Simulation summary

| Formula | Symmetry | Case | Functional | Result |
|---|---|---|---|---|
| In3 S6 Sb1 | P21/m | - | r2SCAN + spin-orbit coupling | undoped electrical conductivity over relaxation time along the best-conducting direction at 900 K 0.00027 ×10¹⁸ per Ω m s; electrical conductivity divided by relaxation time (undoped, second-best conducting axis, 900 K) 9.3e-05 ×10¹⁸ per Ω m s; undoped σ/τ along the least conducting axis at 900 K 8.7e-05 ×10¹⁸ per Ω m s |
| Ca2Ga2Se2S3 | P-3m1 | at 300 K | r2SCAN+rVV10 | median speed of heat-carrying phonons along the highest-κ direction 2.0 km s⁻¹; median lifetime of heat-carrying phonons along the direction of highest thermal conductivity 20 ps |